r2SCAN+rVV10 predicts that the defect pyrochlore phase of BaZrO3 (stress-free, space group Fd-3m) (remark: not checked against measurements; the defect-pyrochlore cell's phonons weren't tested) has an average bond length at the Ba sites of 2.684 Å, an ECN of Ba of 6, an average bond length at the Zr sites of 2.109 Å and an ECN of Zr of 6.
r2SCAN+rVV10 predicts that the 180° domain wall on the (110) plane in tetragonal BaTiO3 (ε_11 = ε_22 = -2.5%, P ∥ x_3) has an average bond length of Ba in the domain interior of 2.827 Å, an average bond length of Ti in the domain interior of 1.920 Å, a mean bond length d_av of Ba in the domain-wall layer of 2.826 Å, a mean bond length d_av of Ti in the domain-wall layer of 2.002 Å, a mean bond length l_av of Ba at the top of the barrier to domain-wall motion of 2.825 Å and a mean bond length l_av of Ti at the top of the barrier to domain-wall motion of 1.948 Å.